DFT results

Within HSE06 on r2SCAN+rVV10 geometries, a pair of In2S3 monolayers isostructural with α-In2Se3 and stacked as AbBcA (lower, fourfold side down) and BaCcB (upper, fourfold side up) (at +4% biaxial strain, sites lettered from the bottom, anions in capitals) (remark: not checked against measurements) is found to have a computed energy gap of 1.38 eV. Re incorporated on the Sc sublattice (Re_Sc) in bixbyite Sc2O3 (on the 8a site with 6 O neighbours at a mean 2.12 Å) was studied in HSE06, where its r_min(Re–O), charge state q = +4 equals 1.87 Å, its off-center displacement of Re (charge state +4) equals 0.00 Å, its r_min(Re–O), charge state q = +3 equals 1.92 Å, its off-center displacement of Re (charge state +3) equals 0.00 Å, its r_min(Re–O), charge state q = +2 equals 1.95 Å and its off-center displacement of Re (charge state +2) equals 0.00 Å. An O atom (neighbours Ga at 1.83 Å (which has 3 O), Ga at 1.88 Å (4 O), In at 2.47 Å (6 O); 3.23 Å from the defect) at an O vacancy (charge +1; the missing O was bonded to 1 In and 2 Ga; nearest metals Ga at 1.8 Å, In at 2.0 Å, Ga at 2.2 Å, Zn at 3.0 Å and In at 3.2 Å) in amorphous In-Ga-Zn oxide (In:Ga:Zn = 2:3:1) was studied in LAK on r2SCAN geometries (remark: not checked against measurements; a learned potential made the glass; this form is never the stable one in HSE06), where its A_iso(¹⁷O) equals -49.4 MHz, its smallest-magnitude principal component of the oxygen-17 hyperfine interaction equals -39.1 MHz, its ¹⁷O hyperfine principal value (intermediate in magnitude) equals -39.6 MHz and its ¹⁷O hyperfine coupling Azz (largest-magnitude principal value) equals -69.6 MHz. An In atom (with a share of the trapped electrons; neighbours O at 2.10, 2.24 and 2.28 Å; nearest metal Ga at 2.63 Å; 2.55 Å from the defect) at interstitial H (charge -1; as a hydroxyl; nearest metals In at 2.6 Å, In at 2.6 Å, In at 2.6 Å, Ga at 2.8 Å and In at 2.9 Å) in amorphous In-Ga oxide (In:Ga = 2:1) was studied in HSE06 on r2SCAN geometries (remark: such values missed their lab check, which had only other elements; a learned potential made the glass; it may ionize in a larger cell; metals trap two of the electrons, and in HSE06 such forms are almost never as stable as charge +1), where its ¹¹⁵In C_Q equals -500 MHz and its quadrupole asymmetry parameter η equals 0.36. Within r2SCAN+rVV10, a neutral S atom on Sb's site in clean InSb(110) (1.80 nm² cell) is found to have an average S-host bond distance d_avg (surface atomic layer) of 2.60 Å, an average bond distance ⟨r⟩ to the surrounding host atoms for S in the second atomic plane of 2.69 Å, a ⟨d(S–host)⟩ for S in atomic layer 3 of 2.70 Å, a mean S-host bond length in the third subsurface layer of 2.69 Å and a mean distance from sulfur in the sixth atomic layer to its bonded host neighbours of 2.69 Å. Within rev-vdW-DF2, the elementary step (CH3)3CNH2* → CH3C(CH2)(CH3)NH2* + H* on EtCp-covered Mo(110) (2.3 EtCp nm⁻²) (1.75 nm² cell) (remark: this method missed its lab check on clean surfaces' barriers; any barrier to entering the layer is left out) is found to have an energy of the activated complex relative to the reactant in the gas phase of 0.03 eV. Within rev-vdW-DF2, the band of the umbrella of CH3 bonded to Al (one mode per cell) at the reacting site before the step Cl* + AlMe2* → AlMe2Cl (earlier: AlMe2Cl monomer dissociates at its bond to Cl) on bare iridium (111) substrate (1.0 nm² cell) (remark: not checked against measurements) is found to have an out-of-plane IR intensity per cell of 3.0 km/mol. Me-amd release from adsorbed SiHN(C(CH3)(NCH3))(CH3) to give adsorbed Me-amd and adsorbed SiH on Ni/Si-terminated NiSi(010) (axes b < a < c) (Me-amd: N,N'-dimethylacetamidinate) was studied in harmonic transition-state theory on RPBE//rev-vdW-DF2, where its log10 k_fwd (s⁻¹) at 200 °C equals 10.2, its log10 k_fwd (s⁻¹) at 300 °C equals 10.7, its log10 k_fwd (s⁻¹) at 400 °C equals 11.1 and its log10(k_rev/s⁻¹) at 300 °C, per site at unit coverages equals 1.3. Within one-shot HSE06 on r2SCAN+rVV10 orbitals and geometries, a free-standing (-111) film of 6 cation layers cut from monoclinic (P21/c) Hf0.5Zr0.5O2 (Hf and Zr in alternate planes, bare, doped with 2 Sm for Hf and 1 O vacancy per 44 Å² cell, dopants in the middle layers) (remark: not checked against measurements) is found to have an E_sol(Sm), bixbyite Sm2O3 consumed, monoclinic HfO2 released of 0.780 eV per Sm. Within HSE06 + one-dimensional multiphonon theory, Pd incorporated on the In sublattice (Pd_In) in bixbyite In2O3 (space group Ia-3, no. 206) (on the In site with 6 O neighbours at a mean 2.18 Å, net spin 0 μB at charge +1 and 1 μB at charge 0) (remark: other routes probably dominate; such values missed their lab check badly, and real capture can be far faster) is found to have a direct multiphonon-emission cross section for conduction-band electron capture at 300 K, q = +1 of 2.6e-18 cm², a direct multiphonon-emission cross section for conduction-band electron capture at 150 K, q = +1 of 4.7e-19 cm², a direct multiphonon-emission cross section for conduction-band electron capture at 450 K, q = +1 of 6.8e-18 cm², an electron capture coefficient Cn at 300 K by direct multiphonon capture, initial charge state +1 of 6.4e-11 cm³/s and an activation energy of the electron capture cross-section near 300 K, charge state +1 of 0.07 eV. Au on Sb's site in stibnite Sb2S3 (space group Pnma) (on the 4c site with 6 S neighbours at a mean 2.84 Å) was studied in r2SCAN+rVV10 with HSE06 band edges (remark: spin-orbit coupling matters here, and is left out; less sure for a partly filled d or f shell), where its (0/2−) thermodynamic transition level above the valence band edge equals 0.84 eV and its (0/2−) thermodynamic transition level below the conduction band edge equals 0.98 eV. Ru(acac)2(CO)2* → Ru(CH3C(O)CHC(CH2)O)(acac)(CO)2* + H* (acac = acetylacetonate) on Ru(10-15) with a preadsorbed CO layer of 5.9 per nm² (1.69 nm² cell, acac: acetylacetonate) was studied in optB88-vdW//rev-vdW-DF2 (remark: the same calculation in rev-vdW-DF2 missed its lab check on clean surfaces' barriers; it binds differently on the clean surface), where its ΔΔE_TS (covered − clean, each vs. gas phase) equals 0.87 eV.